Calculated properties

GGA-PBEsol gives Co4RhTa [F-43m, cubic] a density of states within about 0.2 eV of the Fermi energy of 1.615 states/eV per atom, a spin polarization ratio near the Fermi energy of -63.29 % and a maximum local spin moment of 1.347 μ_B.

MS1 gives WSnS2Se2 [R3m] a density of states within about 0.2 eV of the Fermi energy of 0.137 states/eV per atom.

r²SCAN gives ZnCdSe2 [P3m1, trigonal] a volume of 25.8 Å³ per atom.

HSE gives MnMg6O8 [Fm-3m, cubic] (uniaxially strained by +1% along [001], zero transverse strain) a total magnetic moment per atom of 0.20 μ_B/atom.

HSE gives stannite CdCu2SiTe4 [I-42m, tetragonal] (-4.5% (100) biaxial strain) a cell length c of 11.37 Å, a crystal density of 5.956 g cm⁻³, an avg. NN distance r_NN of 2.564 Å, a smallest first-neighbour distance of copper of 2.559 Å and a longest Cu–X distance (X = first-shell neighbor) of 2.565 Å. In the lab, unstrained CdCu2SiTe4 (stannite, I-42m) shows a density of 5.86 g/cm³ (300 K, X-ray). In the lab, unstrained CdCu2SiTe4 (tetragonal, I-42m) shows a = 6.12, c = 11.79 Å.

LDA predicts that AgNi2VS4 [P-42m] (remark: doubtful: the smearing may have much effect on the result) has a total magnetic moment per atom of 0.00 μ_B/atom.

HSE06+D3 gives HfS2Br2 [C2/m] (+1.5% biaxial strain in the (001) plane) a calculated band gap of 2.57 eV.

GGA-PBEsol predicts that Zn2PdMgTi8 [I4/mmm, tetragonal] has a volume of 16.1 Å³ per atom.